Computed values

| Formula | Space group | Case | Functional | Remark | Result |
|---|---|---|---|---|---|
| V9Sc7O24(010) slab | No. 1 | outermost layer Sc, subsurface V2O5, from the bulk band edges | HSE06 | - | ionization potential 4.51 eV |
| BaCa(CO3)2 | P21/m | Cl on O's site, site 2e at 0.64 0.25 0.51 | HSE06 | further charges may be stable | transition level above valence band (+1/0) 3.51 eV; transition level below conduction band (+1/0) 3.21 eV; transition level above valence band (0/-1) 3.65 eV; transition level below conduction band (0/-1) 3.07 eV |
| ordered CdSe0.5S0.5 | No. 156 | chromium replacing cadmium, on the 1b lattice site, (x, y, z) = (1/3, 2/3, 0.48) | r2SCAN+rVV10 with HSE06 band edges | - | unpaired electrons (charge +2) 2; unpaired electrons (charge +1) 3; unpaired electrons (charge 0) 4 |
| K2NaMoF6 | Fm-3m | (110) surface, ending in 2 F over K2NaMoF2, from the bulk band edges | HSE06 | - | electron affinity 1.20 eV |
| Sn3NiHf5(10-10) slab | No. 193 | outermost layer Sn, subsurface Hf | r²SCAN | - | outer atoms move out from slab middle (Sn) 0.04 Å |
| CaCu2Sn2 | C2/m | (40-1) surface, ending in Cu over CaSn2 | r²SCAN | - | work function 3.83 eV |
| Bi3B5O12 | No. 62 | beryllium replacing boron, 4c (0.44, 0.25, 0.61) | r2SCAN+rVV10 with HSE06 band edges | further charges may be stable | transition level above valence band (0/-1) 1.31 eV; transition level below conduction band (0/-1) 3.39 eV |
| Ti1.5V2.5O7 | P1 | random alloy | r2SCAN+U | - | mean sizes of spin moments in atomic spheres (Ti) 0.06 μB; mean sizes of spin moments in atomic spheres (V) 1.36 μB |